First-principles data

formula, case, functional, remark, result
Si0.5Ge0.5(100)-(2×1) with the dangling bond of each dimer atom saturated by one H, "reaction Ge-H* + B2H6 → Ge-B2H5* + H2, 1.22 nm² surface unit cell", optB88-vdW//r2SCAN+rVV10, not checked against measurements; one random arrangement of the alloy; other bonds change too, reaction energy from the separated reactants to the adsorbed products -0.15 eV; reaction energy between isolated reactants and isolated products -0.08 eV; energy required to desorb the gaseous product 0.07 eV
"β-Si3N4(0001) with 6.0 OH and 6.0 NH per nm², carrying the product of O-H* + Ru(PhEt)(Et-chd) → O-Ru(PhEt)(Et-chd·H)*", "reaction Ru(PhEt)(Et-chd·H)* + H2 → RuH(PhEt)(Et-chd·H)* + H* (with that H on an atom that held the fragment), 1.50 nm² surface unit cell", r2SCAN+rVV10, "not checked against measurements; a product has no bond to the surface, and might desorb; other bonds change too; the slab has a lower form", reaction energy from the separated reactants to the adsorbed products -0.79 eV
pristine TiN(100), "reaction [C4H10N]* + Mo(CO)6 → [C4H10N]Mo(CO)5* + CO at a full inhibitor layer of butylamine (bound by BuNH2 → C4H10N* + ½ H2; 5.6 per nm²), less one molecule per cell,, 1.78 nm² surface unit cell", optB88-vdW//r2SCAN+rVV10, not checked against measurements, reaction energy from the separated reactants to the adsorbed products 0.33 eV; reaction energy between isolated reactants and isolated products 0.50 eV
methyl-functionalized amorphous SiO2 (model of SiOCH) with 2.8 Si-CH3/nm² and 1.4 OH/nm², "reaction Ru(tmm)(CO)3 → Ru(tmm)(CO)2* + CO (Ru(tmm)(CO)3 = tricarbonyl(trimethylenemethane)ruthenium) at a full inhibitor layer of 1,3-diisopropylimidazol-2-ylidene (bound by IiPr + H* → C9H17N2*; 0.7 per nm²), 1.45 nm² surface unit cell", ωB97M-V//r2SCAN+rVV10, not checked against measurements; one patch of a glass that a learned potential made; the slab may have a lower form, reaction energy from the separated reactants to the adsorbed products -0.05 eV; reaction energy between isolated reactants and isolated products 0.10 eV